| Formula | Case | Functional | Remark | Result |
|---|---|---|---|---|
| amorphous InGaZnO<sub>4</sub> | O atom (bonded to 2 In and 2 Ga; 3.81 Å from the defect) at interstitial H (charge -1; as a hydroxyl; nearest metals In at 2.6 Å, Zn at 2.6 Å, Ga at 2.7 Å, Ga at 2.8 Å and In at 3.0 Å) | r2SCAN | such values missed their lab check; a learned potential made the glass; metals trap two of the electrons, and in HSE06 such forms are almost never as stable as charge +1; includes a lasting rearrangement of the glass | quadrupole coupling C_Q of ¹⁷O 2.15 MHz; field-gradient asymmetry η 0.74 |
| diamond cubic Si | sulfur at a substitutional site, charge +1, spin 1/2, about C3v symmetry, nucleus: S with 4 Si at 2.42 to 2.46 Å, part of the defect, 2.45 Å from the atom with the most spin | HSE06 | the isotropic part lacks core polarization | isotropic ³³S hyperfine coupling a 326 MHz; axial ³³S hyperfine coupling b (A∥ = a + 2b) 0.34 MHz |